| Crystal | System | Method | Remark | Result |
|---|---|---|---|---|
| carbon interstitial in an asymmetric Σ27 CSL boundary of fcc iridium, misorientation angle 35.4°, boundary planes (1 -4 1)/(-11 -4 5) | site no. 18 of 148 in order of increasing energy from a machine-learning potential, 1.06 solutes per nm² | RPBE | not checked against measurements | E_seg relative to the most stable site in bulk Ir (negative if bound) -1.53 eV |
| Sn hopping along the Ir/TiN coincidence interface (Ir(111) ∥ TiN(111), Ti-terminated) | 16:13 heterointerface supercell, azimuthal angle 13.9°, misfit strain of 0.8% and 0.8% accommodated in TiN | GGA-PBEsol | the same calculation in r2SCAN missed its lab check; an idealized interface; metastable, as the host can rebuild around the defect | E_seg relative to the most stable bulk Ir site (negative = bound) -0.38 eV |